Q: What does PBEsol ΔSCF on r2SCAN+rVV10 geometries give for a surface W atom (bonded to 10 W, and to O of the adsorbate; level with the adsorbate-free surface's top heavy atom; one of 2 alike) beside the adsorbed product of the step OH* → O* + H* (earlier: OH is adsorbed alone) on bare W(110) (coverage 0.88 per nm²) (remark: its lab check passed, but had no case like this; the product may have lower forms)?
A: The core-level W 4f7/2 binding energy (from the Fermi level, calibrated to one measured line) is 31.31 eV and the core-level W 4f7/2 binding-energy shift (relative to the substrate's own line) is -0.08 eV.